{"formula": "AlPN₂", "case": "two-dimensional (2D) nanosheet, biaxial strain ε∥ = +1.6%", "xc": "PET-OMat-S+D3(BJ) (machine-learned potential)", "E_strained − E_unstrained [meV atom⁻¹]": 9.022, "mean in-plane 2D stress (positive = tensile) [N/m]": 4.694}
{"formula": "alpha-Li₂O", "case": "under biaxial strain of -0.8% in the (111) plane", "xc": "MACE-MPA-0+D3(BJ) (machine-learned potential)", "E_strained − E_unstrained [meV atom⁻¹]": 0.577, "average in-plane normal stress (+ tensile, − compressive) [GPa]": -1.494}
{"formula": "β′-ZnAg", "sg": "Pm3̄m", "case": "uniaxial strain ∥ [110]: +0.75%", "xc": "DFT-PBEsol", "remark": "doubtful: the k-mesh, or the interpolation on it, may be too coarse", "E_strained − E_unstrained [meV atom⁻¹]": -0.963, "axial stress under uniaxial loading (tensile positive) [GPa]": -1.015}
{"formula": "ice VIII (H₂O)", "case": "under biaxial strain of +0.5% in the (001) plane", "xc": "PBE+D3(BJ)", "E_strained − E_unstrained [meV atom⁻¹]": -0.093, "average in-plane normal stress (+ tensile, − compressive) [GPa]": 0.292}
{"formula": "trigonal ZnHgS₂", "sg": "P3m1", "case": "ε_biax = +3% in the (112̄0) plane, all other strains zero", "xc": "Stillinger-Weber (force field)", "E_strained − E_unstrained [meV atom⁻¹]": 20.57, "average in-plane normal stress (+ tensile, − compressive) [GPa]": 4.478}
{"formula": "trigonal ZnMgTe₂", "sg": "P3m1", "case": "under biaxial strain of -1% in the (0001) plane", "xc": "DFT (LDA)", "E_strained − E_unstrained [meV atom⁻¹]": 1.689, "average in-plane normal stress (+ tensile, − compressive) [GPa]": -0.924}
{"formula": "PtNiGeSi", "sg": "Pmn21", "case": "+0.75% shear strain between [100] and [010]", "xc": "PET-OMat-S (machine-learned potential)", "E_strained − E_unstrained [meV atom⁻¹]": 0.159, "shear stress τ [GPa]": 0.484}
{"formula": "BCT-ZnO", "case": "under biaxial strain of +1% in the (001) plane", "xc": "DFT-PBE", "E_strained − E_unstrained [meV atom⁻¹]": 1.001, "average in-plane normal stress (+ tensile, − compressive) [GPa]": 1.387}